transition-state theory on r²SCAN+rVV10 run on clean W(110) surface, reaction HfCp(NMe2)3 → C11H22HfN3* + H* (by C-H scission; HfCp(NMe2)3 = (cyclopentadienyl)tris(dimethylamido)hafnium) at a full inhibitor layer of pyridine (bound by pyridine → C5H4N* + ½ H2; 4.7 per nm²), less one molecule per cell,, 1.48 nm² cell, gas at 10 Pa (remark: not checked against measurements; a product has no bond to the surface, and might desorb; the inhibitors move aside, over an unknown barrier; with estimated vibrations) finished: log10 of the back-reaction rate constant in s⁻¹ at 250 °C = 6.3